Computed values

Y2RhSn2 intermetallic in C2/m by r²SCAN -> ρλ along the worst axis 36.5 ×10⁻¹⁶ Ω m²
Zr2Ni2In in Cmmm by r²SCAN -> ρλ along the worst axis 23.0 ×10⁻¹⁶ Ω m²
La6SbSe5 in C2/m by r2SCAN+rVV10 -> ρλ along the worst axis 19.5 ×10⁻¹⁶ Ω m²
Sr2Pd3CuSb4 (strontium palladium copper antimonide) in P-4m2 by r²SCAN -> ρλ along the worst axis 27.8 ×10⁻¹⁶ Ω m²